Computed values

DFT (r2SCAN) run on monoclinic Br2Cl4Tl2W in #12 finished: heat of formation = -1.0 eV/atom
PET-OMat-S (machine-learned potential) run on MgAg2Zn6 in C2/m (remark: doubtful: it relaxed to a cell whose proportions differ from the given one's by over 8%) finished: heat of formation = -0.1 eV/atom
DFT (PBEsol) run on tetragonal CFeLaN in #129 finished: heat of formation = -0.7 eV/atom
PET-OMat-S (machine-learned potential) run on cubic ordered CoSi0.5Ge1.5 in #224 finished: heat of formation = -0.2 eV/atom
PET-MAD-S 1.6+D3(BJ) (machine-learned potential) run on monoclinic AsCdSbSn in #9 finished: heat of formation = -0.1 eV/atom
DFT (PBEsol) run on tetragonal Fe2Hf4PdPtSb4 in #82 finished: heat of formation = -0.7 eV/atom
MACE-MPA-0 (machine-learned potential) run on orthorhombic BTi in #62 finished: heat of formation = -0.8 eV/atom [expt.: formation enthalpy = -167.2 kJ/mol (SHS calorimetry)]
PET-MAD-S 1.6+D3(BJ) (machine-learned potential) run on monoclinic Hf3S5Se in #8 finished: heat of formation = -1.8 eV/atom
PET-OMat-S+D3(BJ) (machine-learned potential) run on tetragonal Ag3AlGa2Se6 in #82 finished: heat of formation = -0.5 eV/atom
DFT (r2SCAN) run on orthorhombic MoSi3V2Zr3 in #38 finished: heat of formation = -0.7 eV/atom
hybrid DFT (HSE06) run on rhombohedral I3InK in #146 finished: heat of formation = -1.1 eV/atom
DFT (PBEsol) run on monoclinic Li8O16Se3Te in #3 (remark: doubtful) finished: heat of formation = -1.5 eV/atom
DFT (r2SCAN) run on Fr2AgAuCl6 in I4/mmm finished: heat of formation = -1.3 eV/atom
DFT (LDA) run on PdCuGa in I4mm (remark: doubtful: it includes the strain energy of another functional's geometry) finished: heat of formation = -0.4 eV/atom
DFT (r2SCAN) run on trigonal Cs2F6Pt in #164 finished: heat of formation = -2.4 eV/atom
MS0 run on orthorhombic Bi2SSe2 in #62 (remark: doubtful: it includes the strain energy of another functional's geometry) finished: heat of formation = -0.3 eV/atom
GAM run on tetragonal CN3Nb4Ru4 in #107 finished: heat of formation = -0.1 eV/atom
DFT (r2SCAN) run on alpha-Ga2O3 finished: heat of formation = -2.1 eV/atom [expt.: Ga2O3 (C2/m): formation enthalpy = -1083.3 kJ/mol (298 K)]
DFT (r2SCAN) run on tetragonal Hf2ScSi2 in #127 finished: heat of formation = -0.8 eV/atom
DFT (PBEsol) run on orthorhombic ordered Cd0.75Hg0.25S in #38 finished: heat of formation = -0.5 eV/atom
hybrid DFT (HSE06) run on trigonal ordered Ga0.25Al0.75P0.5As0.5 in #156 finished: heat of formation = -0.6 eV/atom
DFT (PBEsol) run on monoclinic ordered Mg0.5Zn0.5S0.5Se0.5 in #8 finished: heat of formation = -1.0 eV/atom
DFT (PBEsol) run on tetragonal GaHfPdRu in #119 finished: heat of formation = -0.7 eV/atom
WC run on marcasite-type N2Ru finished: heat of formation = -0.1 eV/atom
GAM run on monoclinic Al2Ni5Pd6Pt3 in #5 (remark: doubtful: it includes the strain energy of another functional's geometry) finished: heat of formation = -0.2 eV/atom
DFT (r2SCAN) run on rhombohedral IrRbTe2 in #166 finished: heat of formation = -0.6 eV/atom
SG4 run on triclinic F2NbS2 in #2 (remark: doubtful: it includes the strain energy of another functional's geometry) finished: heat of formation = -1.8 eV/atom
r2SCAN+rVV10 run on orthorhombic HfMg3Ni3Zr2 in #38 finished: heat of formation = -0.2 eV/atom
DFT (r2SCAN) run on triclinic Br2Ca3O4Si in #2 finished: heat of formation = -3.1 eV/atom
MS-PBEl run on orthorhombic Fe3Ir in #59 (remark: doubtful: it includes the strain energy of another functional's geometry) finished: heat of formation = 0.0 eV/atom
r2SCAN+rVV10 run on orthorhombic ordered Zr0.75Ti0.25FeH in #42 (remark: doubtful) finished: heat of formation = -0.2 eV/atom
PET-OMAD-S+D3(BJ) (machine-learned potential) run on monoclinic SSiTe in #14, nanosheet, 1-layer finished: heat of formation = -0.2 eV/atom